First-principles data

| Compound | Space group | Case | Theory | Remark | Result | expt. |
|---|---|---|---|---|---|---|
| Pd4Ni | I4/mmm | - | MEAM (force field) | - | lowest zone-center optical phonon frequency (negative if imaginary) 83.42 cm⁻¹ | - |
| Nb4Mo3Ni | Pmmm | - | DFT-r2SCAN | - | lowest zone-center optical phonon frequency (negative if imaginary) 92.82 cm⁻¹ | - |
| Cr4N | Cmmm | at 7.5 GPa | DFT-r2SCAN | doubtful | lowest zone-center optical phonon frequency (negative if imaginary) -82.71 cm⁻¹ | - |
| CS2 | Cmce | at 1.5 GPa | PET-OMAD-S+D3(BJ) (machine-learned potential) | doubtful: it relaxed to a cell whose proportions differ from the given one's by over 8% | lowest zone-center optical phonon frequency (negative if imaginary) 53.59 cm⁻¹ | - |
| MgPt6Zn | Fm-3m | - | SG4 | - | lowest zone-center optical phonon frequency (negative if imaginary) 73.83 cm⁻¹ | - |
| HgSe | P3221 | -2.25% uniaxial strain along [1-100] | DFT-r2SCAN | - | lowest zone-center optical phonon frequency (negative if imaginary) 29.49 cm⁻¹ | - |
| L12 Fe3Ge | - | -3% uniaxial strain along [111] | DFT-HSE06 | - | lowest zone-center optical phonon frequency (negative if imaginary) 193.2 cm⁻¹ | - |
| HfNbWAl9 | Fmm2 | - | DFT-PBEsol | - | lowest zone-center optical phonon frequency (negative if imaginary) 102.5 cm⁻¹ | - |
| CsScS2 | R-3m | - | DFT-PBEsol | - | lowest zone-center optical phonon frequency (negative if imaginary) 71.99 cm⁻¹; average electronic part of the relative permittivity 6.147; directionally averaged long-wavelength refractive index 2.479; refractive index difference n_e − n_o -0.234 | - |
| V3Cu | Cmmm | at 10 GPa | PET-OMat-S (machine-learned potential) | - | lowest zone-center optical phonon frequency (negative if imaginary) 97.15 cm⁻¹ | - |
| 3C-SiC | F-43m | +2.25% shear strain between [110] and [001] | r2SCAN+D4 | - | lowest zone-center optical phonon frequency (negative if imaginary) 788.4 cm⁻¹; average electronic part of the relative permittivity 6.510; directionally averaged long-wavelength refractive index 2.551 | unstrained SiC (3C, F-43m): electronic permittivity = 6.52 (index squared extrapolated to zero photon energy, refractive index extrapolation), refractive index = 2.7 (at 500 nm) |
| CaCu2P2 | I4/mmm | - | DFT-PBEsol | - | lowest zone-center optical phonon frequency (negative if imaginary) -59.43 cm⁻¹ | - |
| Nb5Zn | P-62m | on the lattice of Zr5Zn | DFT-PBEsol | - | lowest zone-center optical phonon frequency (negative if imaginary) -40.74 cm⁻¹ | - |
| PdAg5 | Cmmm | +2.4% biaxial strain in the (100) plane, other dimensions held | DFT-r2SCAN | - | lowest zone-center optical phonon frequency (negative if imaginary) 81.79 cm⁻¹ | - |
| CaHfPt2Sn | I-4m2 | on the lattice of CaTiPt2Sn | DFT-HSE06 | - | lowest zone-center optical phonon frequency (negative if imaginary) 88.13 cm⁻¹ | - |
| InAl3P3As | Amm2 | at 1 GPa | DFT-PBEsol | - | lowest zone-center optical phonon frequency (negative if imaginary) 51.35 cm⁻¹; isotropic average of the lattice thermal conductivity tensor at room temperature 23.88 W/m-K; average lattice thermal conductivity of the isotopically pure crystal at room temperature 23.91 W/m-K | - |
| Sn3SiGe4 | Cm | - | PET-OMat-S (machine-learned potential) | - | lowest zone-center optical phonon frequency (negative if imaginary) 33.91 cm⁻¹ | - |
| ZrTiAs | I4/mmm | at 10 GPa | DFT-r2SCAN | - | lowest zone-center optical phonon frequency (negative if imaginary) 126.5 cm⁻¹ | - |
| Ti4PdAu | Cmmm | - | DFT-r2SCAN | - | lowest zone-center optical phonon frequency (negative if imaginary) -43.68 cm⁻¹ | - |
| Ta5Mo2 | I4/mmm | - | DFT-HSE06 | - | lowest zone-center optical phonon frequency (negative if imaginary) 17.57 cm⁻¹ | - |
| AgZnVO4 | I-4 | +1.6% biaxial strain in the (100) plane | DFT-r2SCAN | - | lowest zone-center optical phonon frequency (negative if imaginary) 62.65 cm⁻¹ | - |
| Pb5S2Se2Te | R3m | - | DFT-PBEsol | - | lowest zone-center optical phonon frequency (negative if imaginary) 31.00 cm⁻¹ | - |
| PbHfSe3 | P-1 | - | PET-MAD-S 1.6 (machine-learned potential) | - | lowest zone-center optical phonon frequency (negative if imaginary) 32.55 cm⁻¹ | - |
| GaAl6P7 | R3m | - | DFT-PBEsol | - | lowest zone-center optical phonon frequency (negative if imaginary) 50.71 cm⁻¹; average electronic part of the relative permittivity 8.619; isotropic average of the lattice thermal conductivity tensor at room temperature 44.38 W/m-K; κ_L perpendicular to c at room temperature 51.98 W/m-K; lattice thermal conductivity parallel to c (300 K) 29.15 W/m-K; average lattice thermal conductivity of the isotopically pure crystal at room temperature 44.85 W/m-K | - |